Computed values

| Crystal | System | Theory | Remark | Ground-state q_Bader(O) [e] | Final-state partial charge on O from Bader analysis, including the charge of the core hole [e] |
|---|---|---|---|---|---|
| α-cristobalite SiO2 (101) with silanol number αOH = 4.9 nm⁻² (single silanols) | surface O atom (bonded to H and Si, and to Hf of the adsorbate; level with the adsorbate-free surface's top heavy atom) beside the adsorbed product of the step O-Hf(OMe)3* + H2S → O-Hf(OMe)2(SH)* + MeOH (earlier: Hf(OMe)4 monomer binds at O-H and loses OMe as MeOH), adsorbed at an areal density of 0.61/nm² | r2SCAN on r2SCAN+rVV10 geometries | the product may have lower forms | -1.48 | -1.03 |